Simulation summary

Calculations on tetragonal Cu₂CdGeTe₄ (I-42m) with hybrid DFT (HSE06) yield a calculated electronic gap between occupied and empty levels of 0.678 eV.
With revTPSS, we obtain for a neutral In vacancy (site 2 of 2) in trigonal In₂GaAl₃P₆ (P3m1) (calculated in a cell of 36 atoms) a calculated electronic gap between occupied and empty levels of 0.000 eV.
Calculations on a neutral Au vacancy in hexagonal SrAuBi (P6₃/mmc) (calculated in a cell of 24 atoms) with hybrid DFT (HSE06) yield a calculated electronic gap between occupied and empty levels of 0.000 eV.
With r²SCAN+D3(BJ), we obtain for a neutral Ga vacancy (site 4 of 4) in rhombohedral ordered In₀.₅Ga₀.₅P₀.₅As₀.₅ (R3m) (calculated in a cell of 48 atoms) (remark: doubtful: the moment doesn't fit the electron count, so bands are partly filled on this k-mesh) a calculated electronic gap between occupied and empty levels of 0.000 eV.
Calculations on Nb substituting for Ti in tetragonal HfTi₂Pt₄Sb₄ (I-42m) (1 out of 8) with DFT-PBEsol yield a calculated electronic gap between occupied and empty levels of 0.000 eV.
With RS-DDH, we obtain for a neutral F vacancy (site 1 of 3) in MgB2F8 (C2/m) (33-atom cell) a calculated electronic gap between occupied and empty levels of 6.926 eV, a total magnetic moment per cell of 1 Bohr magnetons and a maximum local spin moment of 0.146 Bohr magnetons.
With DFT-PBEsol, we obtain for K substituting for Ti in ilmenite-type NiTiO₃ (1 out of 8) (remark: not the ground state) a calculated electronic gap between occupied and empty levels of 0.102 eV.
Calculations on monoclinic Cs₂K₂OsO₄ (C2/m) with M08-SO yield a calculated electronic gap between occupied and empty levels of 4.286 eV and a maximum local spin moment of 1.530 Bohr magnetons.
Calculations on a neutral Pb interstitial in monoclinic ordered PbS₀.₅Se₀.₂₅Te₀.₂₅ (C2) (calculated in a cell of 32 atoms) with r²SCAN+rVV10 yield a calculated electronic gap between occupied and empty levels of 0.130 eV.
With DFT (r2SCAN), we obtain for a neutral Ag interstitial in Ca2AgN (Cmcm) (32-atom cell) a calculated electronic gap between occupied and empty levels of 0.000 eV.
Calculations on Mg substituting for Si in cubic CaSiO₃ perovskite (Pm-3m) (1 out of 8) with hybrid DFT (HSE06) (remark: doubtful: the cell's symmetry or starting geometry may have kept it from a lower structure) yield a calculated electronic gap between occupied and empty levels of 0.000 eV.
Calculations on a neutral Br vacancy in tetragonal CuGaBr₄ (I-4) (calculated in a cell of 30 atoms) with DFT (LDA) yield a calculated electronic gap between occupied and empty levels of 0.322 eV.